Simulation summary

crystal, space group, functional, result
Ga₃Al, Pm3̄m, DFT (r2SCAN), mass density 5.744 g cm⁻³; mean nearest-neighbour (NN) spacing 2.890 Å; unit-cell parameter a 4.087 Å; mean bond length between the Ga site and its 12 nearest neighbours 2.890 Å
MgZr2In, Fm-3m, DFT (r2SCAN), mass density 6.117 g cm⁻³; mean nearest-neighbour (NN) spacing 3.049 Å; unit-cell parameter a 7.042 Å; mean bond length between the Zr site and its 8 nearest neighbours 3.049 Å
SnSi₄, C2/m, DFT (r2SCAN), mass density 3.381 g cm⁻³; mean nearest-neighbour (NN) spacing 2.394 Å; unit-cell parameter a 13.29 Å; b lattice parameter 3.997 Å; c-axis lattice parameter 9.818 Å; conventional unit cell angle β 119.5 degrees
KRbO, P4/nmm, hybrid DFT (HSE06), mass density 3.202 g cm⁻³; mean nearest-neighbour (NN) spacing 2.566 Å; unit-cell parameter a 4.670 Å; c-axis lattice parameter 6.684 Å; mean bond length between the Rb site and its 8 nearest neighbours 3.061 Å